[r2SCAN ΔSCF on r2SCAN+rVV10 geometries] bare Ru(0001), surface Ru atom (bonded to 9 Ru, and to N of the adsorbate; 0.1 Å above the adsorbate-free surface's top heavy atom) beside intact adsorbed N2, coverage 0.99 per nm²: ruthenium 3d5/2 electron binding energy below the Fermi level after calibration against a single experimental peak = 279.88 eV, ΔBE(Ru 3d5/2) vs. the substrate peak = -0.11 eV, ΔBE_initial(Ru 3d5/2) vs. substrate peak = -0.15 eV, final-state contribution to the Ru 3d5/2 core-level shift relative to the substrate peak = 0.04 eV